* wurtzite GaN [P63mc], Al on Ga's site next to a vacancy of Ga, net spin 2 μB at charge +1 and 3 μB at charge 0, in a metastable form at charge +1: DD-r2SCAN (remark: may be a broken-symmetry spin state; the spin is unsure; the carrier's state changes on the way, so the curve is extrapolated; the carrier changes its orbital on the way; such barriers missed their lab check, and real ones can be far lower) Marcus-theory energy barrier to electron capture, initial charge +1 2.37 eV
* diamond cubic elemental silicon, Sn-Zn pair (Sn_Si–Zn_Si), net spin 0 μB at charge 0 and 1 μB at charge -1: HSE06 hybrid DFT (remark: such barriers missed their lab check, and real ones can be far lower) Marcus-theory energy barrier to electron capture, initial charge 0 0.73 eV, Marcus barrier for valence-band hole capture by the -1 charge state 0.28 eV
* baddeleyite-type hafnium dioxide, C-Si pair (C_O–Si_Hf), on the O site with 4 Hf neighbours at a mean 2.20 Å, net spin 0 μB at charge 0 and 1 μB at charge -1: DD-r2SCAN (remark: it has rearranged away from the named sites; one charge is never the lowest (negative U); a lower electronic state was found; one vibration describes it poorly; the carrier changes its orbital on the way; such barriers missed their lab check, and real ones can be far lower) Marcus-theory energy barrier to electron capture, initial charge 0 0.02 eV
* zinc-blende GaSb [F-43m], vacancy of Sb, net spin 0 μB at charge +1 and 1 μB at charge 0: HISS (remark: one charge is never the lowest (negative U); the carrier changes its orbital on the way; one vibration describes it poorly; such barriers missed their lab check, and real ones can be far lower) Marcus-theory energy barrier to electron capture, initial charge +1 0.01 eV, Eb,p (classical, CC diagram, q = 0 before capture) 0.08 eV, Marcus barrier for valence-band hole capture by the 0 charge state 0.06 eV
* wurtzite zinc monoxide, Pb on the Zn site, net spin 0 μB at charge +2 and 1 μB at charge +1: DD-r2SCAN (remark: such barriers missed their lab check, and real ones can be far lower) Marcus-theory energy barrier to electron capture, initial charge +2 0.25 eV, Eb,p (classical, CC diagram, q = +1 before capture) 0.07 eV, Marcus barrier for valence-band hole capture by the +1 charge state 0.07 eV
* zinc-blende gallium monophosphide, Ga vacancy defect, net spin 3 μB at charge 0 and 2 μB at charge -1: DD-r2SCAN (remark: the spin is unsure; such barriers missed their lab check, and real ones can be far lower) Marcus-theory energy barrier to electron capture, initial charge 0 2.20 eV, Marcus barrier for valence-band hole capture by the -1 charge state 0.09 eV
* wurtzite aluminium nitride, As on the N site, net spin 2 μB at charge +2 and 1 μB at charge +1: HISS (remark: the spin is unsure; such barriers missed their lab check, and real ones can be far lower) Marcus barrier for valence-band hole capture by the +1 charge state 0.01 eV
* zinc-blende gallium monoarsenide [F-43m], Si-vacancy pair (Si_As–v_As), net spin 1 μB at charge +1 and 0 μB at charge 0: r2SCAN meta-GGA (remark: one charge is never the lowest (negative U); one vibration describes it poorly; one charge would lose its carrier to a band; from an extrapolated curve; such barriers missed their lab check, and real ones can be far lower) Marcus-theory energy barrier to electron capture, initial charge +1 0.09 eV, Marcus barrier for valence-band hole capture by the 0 charge state 0.20 eV